Simulation summary

Task: estimate the r²SCAN result for KNa₂PO₄ [Pmn2₁].
Answer: largest coupling of a longitudinal thickness vibration 3.6 %, largest longitudinal piezoelectric strain coefficient 19.5 pC/N, largest longitudinal piezoelectric stress coefficient 0.38 C/m², largest transverse coefficient e31,f of a clamped film 0.66 C/m², largest longitudinal piezoelectric voltage coefficient 274.1 mV m/N and largest harvesting figure e31,f²/ε 6.8 GPa

Q: What does r²SCAN give for CaTiO3 [R3c]?
A: The largest coupling of a longitudinal thickness vibration is 30.9 %, the largest longitudinal piezoelectric strain coefficient is 40.3 pC/N, the largest longitudinal piezoelectric stress coefficient is 5.91 C/m², the largest transverse coefficient e31,f of a clamped film is 4.22 C/m², the largest longitudinal piezoelectric voltage coefficient is 59.7 mV m/N and the largest harvesting figure e31,f²/ε is 24.3 GPa.

Task: estimate the r²SCAN result for MgBeGeSiN₄ [Pc].
Answer: largest coupling of a longitudinal thickness vibration 3.2 %, largest longitudinal piezoelectric strain coefficient 3.4 pC/N, largest longitudinal piezoelectric stress coefficient 1.04 C/m², largest transverse coefficient e31,f of a clamped film 0.77 C/m², largest longitudinal piezoelectric voltage coefficient 39.0 mV m/N and largest harvesting figure e31,f²/ε 6.9 GPa

Q: What does r²SCAN give for Al2Ti3Si2O13 [P31m]?
A: The largest coupling of a longitudinal thickness vibration is 2.0 %, the largest longitudinal piezoelectric strain coefficient is 5.0 pC/N, the largest longitudinal piezoelectric stress coefficient is 0.83 C/m², the largest transverse coefficient e31,f of a clamped film is 0.76 C/m², the largest longitudinal piezoelectric voltage coefficient is 38.9 mV m/N and the largest harvesting figure e31,f²/ε is 3.9 GPa.

Q: What does r²SCAN give for SrZn₂O₃ [Imm2]?
A: The largest coupling of a longitudinal thickness vibration is 28.6 %, the largest longitudinal piezoelectric strain coefficient is 38.3 pC/N, the largest longitudinal piezoelectric stress coefficient is 2.03 C/m², the largest transverse coefficient e31,f of a clamped film is 2.64 C/m², the largest longitudinal piezoelectric voltage coefficient is 210.6 mV m/N and the largest harvesting figure e31,f²/ε is 52.0 GPa.

Q: What does r²SCAN give for NaNbO₃ [Pmc2₁]?
A: The largest coupling of a longitudinal thickness vibration is 43.0 %, the largest longitudinal piezoelectric strain coefficient is 72.1 pC/N, the largest longitudinal piezoelectric stress coefficient is 6.17 C/m², the largest transverse coefficient e31,f of a clamped film is 5.53 C/m², the largest longitudinal piezoelectric voltage coefficient is 84.7 mV m/N and the largest harvesting figure e31,f²/ε is 39.8 GPa.

Q: What does r²SCAN give for YAl₇N₈ [P3m1]?
A: The largest coupling of a longitudinal thickness vibration is 7.6 %, the largest longitudinal piezoelectric strain coefficient is 6.5 pC/N, the largest longitudinal piezoelectric stress coefficient is 1.53 C/m², the largest transverse coefficient e31,f of a clamped film is 1.08 C/m², the largest longitudinal piezoelectric voltage coefficient is 65.8 mV m/N and the largest harvesting figure e31,f²/ε is 12.5 GPa.

Task: estimate the r²SCAN result for BiInO₃ [R3c].
Answer: largest coupling of a longitudinal thickness vibration 36.6 %, largest longitudinal piezoelectric strain coefficient 102.8 pC/N, largest longitudinal piezoelectric stress coefficient 4.17 C/m², largest transverse coefficient e31,f of a clamped film 5.27 C/m², largest longitudinal piezoelectric voltage coefficient 142.5 mV m/N and largest harvesting figure e31,f²/ε 53.4 GPa

Q: What does r²SCAN give for Li₂HfWN₄ [Pc]?
A: The largest coupling of a longitudinal thickness vibration is 23.3 %, the largest longitudinal piezoelectric strain coefficient is 22.5 pC/N, the largest longitudinal piezoelectric stress coefficient is 3.05 C/m², the largest transverse coefficient e31,f of a clamped film is 1.57 C/m², the largest longitudinal piezoelectric voltage coefficient is 95.4 mV m/N and the largest harvesting figure e31,f²/ε is 15.1 GPa.

Task: estimate the r²SCAN result for AlO(OH) [Cmc2₁].
Answer: largest coupling of a longitudinal thickness vibration 11.0 %, largest longitudinal piezoelectric strain coefficient 6.4 pC/N, largest longitudinal piezoelectric stress coefficient 1.24 C/m², largest transverse coefficient e31,f of a clamped film 0.90 C/m², largest longitudinal piezoelectric voltage coefficient 90.2 mV m/N and largest harvesting figure e31,f²/ε 11.7 GPa

Task: estimate the r²SCAN result for Mg₂AlTaN₄ [Pc].
Answer: largest coupling of a longitudinal thickness vibration 12.5 %, largest longitudinal piezoelectric strain coefficient 14.3 pC/N, largest longitudinal piezoelectric stress coefficient 1.59 C/m², largest transverse coefficient e31,f of a clamped film 1.38 C/m², largest longitudinal piezoelectric voltage coefficient 118.1 mV m/N and largest harvesting figure e31,f²/ε 17.8 GPa

Task: estimate the r²SCAN, with HSE06's ε∞ result for MnSiN2 [Pna21].
Answer: largest coupling of a longitudinal thickness vibration 1.4 %, largest longitudinal piezoelectric voltage coefficient 32.8 mV m/N, largest harvesting figure e31,f²/ε 6.7 GPa and largest coupling of a shear thickness vibration 2.8 %

Q: What does a symmetry test for piezoelectricity give for NaI [P6₃/mmc]?
A: The largest coupling of a longitudinal thickness vibration is 0.0 %, the largest longitudinal piezoelectric strain coefficient is 0.0 pC/N, the size of the longitudinal piezoelectric coefficient d along c is 0.0 pC/N, the largest longitudinal piezoelectric stress coefficient is 0.00 C/m², the largest transverse coefficient e31,f of a clamped film is 0.00 C/m² and the largest longitudinal piezoelectric voltage coefficient is 0.0 mV m/N.

Task: estimate the r²SCAN result for ScAl₉N₁₀ [P3m1].
Answer: largest coupling of a longitudinal thickness vibration 2.9 %, largest longitudinal piezoelectric strain coefficient 3.4 pC/N, largest longitudinal piezoelectric stress coefficient 0.99 C/m², largest transverse coefficient e31,f of a clamped film 1.01 C/m², largest longitudinal piezoelectric voltage coefficient 37.6 mV m/N and largest harvesting figure e31,f²/ε 11.7 GPa

Task: estimate the r²SCAN result for orthorhombic MgGeN₂ [Pna2₁].
Answer: largest coupling of a longitudinal thickness vibration 6.1 %, largest longitudinal piezoelectric strain coefficient 6.1 pC/N, largest longitudinal piezoelectric stress coefficient 1.25 C/m², largest transverse coefficient e31,f of a clamped film 1.09 C/m², largest longitudinal piezoelectric voltage coefficient 64.5 mV m/N and largest harvesting figure e31,f²/ε 13.4 GPa

Q: What does r²SCAN give for Hf₂ZrGeO₈ [I-42m]?
A: The largest coupling of a longitudinal thickness vibration is 10.0 %, the largest longitudinal piezoelectric stress coefficient is 2.50 C/m², the largest transverse coefficient e31,f of a clamped film is 8.56 C/m², the largest longitudinal piezoelectric voltage coefficient is 182.8 mV m/N, the largest harvesting figure e31,f²/ε is 135.9 GPa and the hydrostatic piezoelectric coefficient is 0.0 pC/N.

Task: estimate the r²SCAN result for β-AgI [P6₃mc].
Answer: largest coupling of a longitudinal thickness vibration 2.4 %, largest longitudinal piezoelectric strain coefficient 16.5 pC/N, largest longitudinal piezoelectric stress coefficient 0.24 C/m², largest transverse coefficient e31,f of a clamped film 0.29 C/m², largest longitudinal piezoelectric voltage coefficient 256.1 mV m/N and largest harvesting figure e31,f²/ε 1.4 GPa

Q: What does r²SCAN give for LaYGa2O6 [R3]?
A: The largest coupling of a longitudinal thickness vibration is 15.7 %, the largest longitudinal piezoelectric strain coefficient is 15.7 pC/N, the largest longitudinal piezoelectric stress coefficient is 3.54 C/m², the largest transverse coefficient e31,f of a clamped film is 0.53 C/m², the largest longitudinal piezoelectric voltage coefficient is 47.1 mV m/N and the largest harvesting figure e31,f²/ε is 0.8 GPa.

Q: What does r²SCAN give for NaLi₅Zn₃S₆ [P31m]?
A: The largest coupling of a longitudinal thickness vibration is 12.7 %, the largest longitudinal piezoelectric strain coefficient is 26.5 pC/N, the largest longitudinal piezoelectric stress coefficient is 0.79 C/m², the largest transverse coefficient e31,f of a clamped film is 0.47 C/m², the largest longitudinal piezoelectric voltage coefficient is 239.2 mV m/N and the hydrostatic piezoelectric coefficient is 15.4 pC/N.

Q: What does a symmetry test for piezoelectricity give for orthorhombic YFeO₃ [Pnma]?
A: The largest coupling of a longitudinal thickness vibration is 0.0 %, the largest longitudinal piezoelectric strain coefficient is 0.0 pC/N, the size of the longitudinal piezoelectric coefficient d along c is 0.0 pC/N, the largest longitudinal piezoelectric stress coefficient is 0.00 C/m², the largest transverse coefficient e31,f of a clamped film is 0.00 C/m² and the largest longitudinal piezoelectric voltage coefficient is 0.0 mV m/N.

Task: estimate the r²SCAN result for CaSiN₂ [Pna2₁].
Answer: largest coupling of a longitudinal thickness vibration 2.7 %, largest longitudinal piezoelectric strain coefficient 7.1 pC/N, largest longitudinal piezoelectric stress coefficient 0.92 C/m², largest transverse coefficient e31,f of a clamped film 1.31 C/m², largest longitudinal piezoelectric voltage coefficient 56.7 mV m/N and largest harvesting figure e31,f²/ε 14.9 GPa

Task: estimate the r²SCAN result for CaMgZn2O4 [Cmc21].
Answer: largest coupling of a longitudinal thickness vibration 16.7 %, largest longitudinal piezoelectric strain coefficient 25.5 pC/N, largest longitudinal piezoelectric stress coefficient 1.47 C/m², largest transverse coefficient e31,f of a clamped film 1.57 C/m², largest longitudinal piezoelectric voltage coefficient 206.6 mV m/N and largest harvesting figure e31,f²/ε 28.7 GPa

Q: What does r²SCAN+rVV10 give for K₂NaSbSeS₃ [Cm]?
A: The largest coupling of a longitudinal thickness vibration is 17.5 %, the largest longitudinal piezoelectric strain coefficient is 49.0 pC/N, the largest longitudinal piezoelectric stress coefficient is 0.62 C/m², the largest transverse coefficient e31,f of a clamped film is 0.71 C/m², the largest longitudinal piezoelectric voltage coefficient is 467.5 mV m/N and the largest harvesting figure e31,f²/ε is 6.4 GPa.

Q: What does r²SCAN give for chalcopyrite BeSiN₂ [I-42d]?
A: The largest coupling of a longitudinal thickness vibration is 0.0 %, the largest longitudinal piezoelectric strain coefficient is 0.2 pC/N, the largest longitudinal piezoelectric stress coefficient is 0.11 C/m², the largest transverse coefficient e31,f of a clamped film is 0.11 C/m², the largest longitudinal piezoelectric voltage coefficient is 3.0 mV m/N and the largest harvesting figure e31,f²/ε is 0.2 GPa.

Q: What does r²SCAN give for GaO(OH) [R3m]?
A: The largest coupling of a longitudinal thickness vibration is 43.7 %, the largest longitudinal piezoelectric strain coefficient is 16.3 pC/N, the largest longitudinal piezoelectric stress coefficient is 3.06 C/m², the largest transverse coefficient e31,f of a clamped film is 0.76 C/m², the largest longitudinal piezoelectric voltage coefficient is 139.6 mV m/N and the largest harvesting figure e31,f²/ε is 6.7 GPa.

Q: What does r²SCAN give for 27R-SiC?
A: The largest coupling of a longitudinal thickness vibration is 0.0 %, the largest longitudinal piezoelectric strain coefficient is 0.2 pC/N, the largest longitudinal piezoelectric stress coefficient is 0.09 C/m², the largest transverse coefficient e31,f of a clamped film is 0.04 C/m², the largest longitudinal piezoelectric voltage coefficient is 1.9 mV m/N and the largest harvesting figure e31,f²/ε is 0.0 GPa.

Task: estimate the r²SCAN result for wurtzite AlN [P63mc].
Answer: largest coupling of a longitudinal thickness vibration 6.8 %, largest longitudinal piezoelectric strain coefficient 5.0 pC/N, largest longitudinal piezoelectric stress coefficient 1.50 C/m², largest transverse coefficient e31,f of a clamped film 1.00 C/m², largest longitudinal piezoelectric voltage coefficient 55.5 mV m/N and largest harvesting figure e31,f²/ε 11.6 GPa

Q: What does r²SCAN give for LiErMgWN₄ [Pc]?
A: The largest coupling of a longitudinal thickness vibration is 35.7 %, the largest longitudinal piezoelectric strain coefficient is 94.8 pC/N, the largest longitudinal piezoelectric stress coefficient is 2.54 C/m², the largest transverse coefficient e31,f of a clamped film is 3.09 C/m², the largest longitudinal piezoelectric voltage coefficient is 247.7 mV m/N and the largest harvesting figure e31,f²/ε is 49.2 GPa.

Task: estimate the r²SCAN result for Na₂W₂O₇ [Ima2].
Answer: largest coupling of a longitudinal thickness vibration 19.9 %, largest longitudinal piezoelectric strain coefficient 41.1 pC/N, largest longitudinal piezoelectric stress coefficient 3.53 C/m², largest transverse coefficient e31,f of a clamped film 5.18 C/m², largest longitudinal piezoelectric voltage coefficient 75.7 mV m/N and largest harvesting figure e31,f²/ε 67.6 GPa

Task: estimate the r²SCAN result for ScAl₂N₃ [Cmc2₁].
Answer: largest coupling of a longitudinal thickness vibration 19.7 %, largest longitudinal piezoelectric strain coefficient 19.8 pC/N, largest longitudinal piezoelectric stress coefficient 2.67 C/m², largest transverse coefficient e31,f of a clamped film 2.41 C/m², largest longitudinal piezoelectric voltage coefficient 103.6 mV m/N and largest harvesting figure e31,f²/ε 36.8 GPa

Task: estimate the r²SCAN+U, with HSE06's ε∞ result for SmFeO₃ [R3c].
Answer: largest coupling of a longitudinal thickness vibration 37.2 %, largest longitudinal piezoelectric voltage coefficient 68.5 mV m/N, largest harvesting figure e31,f²/ε 10.6 GPa and largest coupling of a shear thickness vibration 19.4 %

Task: estimate the r²SCAN result for MgGaTiN₃ [Cc].
Answer: largest coupling of a longitudinal thickness vibration 8.1 %, largest longitudinal piezoelectric strain coefficient 12.6 pC/N, largest longitudinal piezoelectric stress coefficient 1.48 C/m², largest transverse coefficient e31,f of a clamped film 1.32 C/m², largest longitudinal piezoelectric voltage coefficient 90.1 mV m/N and largest harvesting figure e31,f²/ε 13.7 GPa